formula  case  functional  remark  overall reaction energy per atom removed [eV]
fluorinated α-phase Al2O3(0001) with 10.2 F per square nanometre  reaction Al* + 3 F* + 3 H(Me2amd)(g) → Al vacancy + Al(Me2amd)3(g) + 3 HF(g) (Me2amd = N,N'-dimethylacetamidinate) at a top Al atom (originally bonded to 3 F and 3 O), in a rebuilt form of the surface, 1.37 nm² cell  ωB97M-V//r2SCAN+rVV10  r2SCAN+rVV10 missed its lab check on which materials etch; the surface has many rebuilt forms, and lower ones may exist  5.60
HfF4(-111) surface  reaction Hf* + 4 F* + 2 SiH4(g) → Hf vacancy + HfH2F2(g) + 2 SiH3F(g) at a top Hf atom (originally bonded to 6 F), 1.78 nm² cell  RPBE//r2SCAN+rVV10  r2SCAN+rVV10 missed its lab check on which materials etch  3.38